Calculations on an As dangling bond (backed by one As, one Ga and one In) with added NH$_{2}$ near the interface of Al$_{2}$O$_{3}$ on As-terminated In$_{0.5}$Ga$_{0.5}$As(001) (1.3 Å deep in In$_{0.5}$Ga$_{0.5}$As, measured from interface 2, its As-terminated (001) bottom face adjoining Al$_{2}$O$_{3}$) with r2SCAN meta-GGA (remark: one site in one model; one charge is only metastable; a lower structure may be missing; the passivant also bonds to other atoms; the defect moves or rebonds away from this site; its depth differs with its charge; the same calculation in HSE06 missed its lab check) yield a Fermi level position above the In$_{0.5}$Ga$_{0.5}$As VBM where the stable charge state changes between 0 and -1 of 0.49 eV, a Fermi level position above the In$_{0.5}$Ga$_{0.5}$As VBM where the stable charge state changes between 0 and -2 of 0.45 eV and a Fermi level position above the In$_{0.5}$Ga$_{0.5}$As VBM where the stable charge state changes between -1 and -2 of 0.42 eV.